* Na2SnF6 in No. 162: PET-MAD-S 1.6 (machine-learned potential) elastic constant C44 40.94 GPa, Poisson's ratio (Hill average) 0.283, longitudinal speed of sound in a polycrystal 4.641 km/s, transverse speed of sound in a polycrystal 2.552 km/s, elastic Debye temperature 356.7 K
* AgInSn2 in No. 123: PET-MAD-S 1.6 (machine-learned potential) elastic constant C44 11.03 GPa, Poisson's ratio (Hill average) 0.417, longitudinal speed of sound in a polycrystal 2.703 km/s, transverse speed of sound in a polycrystal 1.021 km/s, elastic Debye temperature 119.5 K
* LaIrCu in No. 187: PET-OMat-S (machine-learned potential) elastic constant C44 22.76 GPa, Poisson's ratio (Hill average) 0.406, longitudinal speed of sound in a polycrystal 3.380 km/s, transverse speed of sound in a polycrystal 1.346 km/s, elastic Debye temperature 164.0 K
* CdIn2PbAs4 in I-42m: PET-OMAD-S (machine-learned potential) elastic constant C44 31.46 GPa, Poisson's ratio (Hill average) 0.298, longitudinal speed of sound in a polycrystal 3.634 km/s, transverse speed of sound in a polycrystal 1.950 km/s, elastic Debye temperature 211.3 K
* Cs2SrMnBr6 in No. 164: PET-OMat-S (machine-learned potential) elastic constant C44 1.92 GPa, Poisson's ratio (Hill average) 0.301, longitudinal speed of sound in a polycrystal 1.847 km/s, transverse speed of sound in a polycrystal 0.985 km/s, elastic Debye temperature 94.98 K
* ZrNiCuAl in P63mc: EAM (force field) elastic constant C44 29.34 GPa, Poisson's ratio (Hill average) 0.392, longitudinal speed of sound in a polycrystal 4.651 km/s, transverse speed of sound in a polycrystal 1.963 km/s, elastic Debye temperature 264.9 K
* Ga4AlSb4As in No. 119: MACE-MPA-0 (machine-learned potential) elastic constant C44 36.68 GPa, Poisson's ratio (Hill average) 0.280, Vickers hardness (empirical estimate) 3.967 GPa, longitudinal speed of sound in a polycrystal 4.130 km/s, transverse speed of sound in a polycrystal 2.283 km/s, elastic Debye temperature 247.7 K
* In5N2P3 in No. 160: PBEsol elastic constant C44 29.00 GPa, Poisson's ratio (Hill average) 0.323, Vickers hardness (empirical estimate) 4.873 GPa, longitudinal speed of sound in a polycrystal 4.752 km/s, transverse speed of sound in a polycrystal 2.431 km/s, elastic Debye temperature 293.3 K
* TiZrNb2Si2 in No. 107: MACE-MPA-0 (machine-learned potential) elastic constant C44 79.39 GPa, Poisson's ratio (Hill average) 0.307
* CdHg2SeTe2 in P3m1: PET-OMat-S (machine-learned potential) elastic constant C44 11.49 GPa, Poisson's ratio (Hill average) 0.335, longitudinal speed of sound in a polycrystal 2.824 km/s, transverse speed of sound in a polycrystal 1.406 km/s, elastic Debye temperature 144.0 K
* Ti3ZrC2As2 in P3m1: PBEsol elastic constant C44 151.3 GPa, Poisson's ratio (Hill average) 0.305, longitudinal speed of sound in a polycrystal 6.747 km/s, transverse speed of sound in a polycrystal 3.571 km/s, elastic Debye temperature 497.0 K
* CuGa3As2Se2 in No. 115: PBEsol elastic constant C44 45.26 GPa, Poisson's ratio (Hill average) 0.284, longitudinal speed of sound in a polycrystal 4.597 km/s, transverse speed of sound in a polycrystal 2.525 km/s, elastic Debye temperature 298.6 K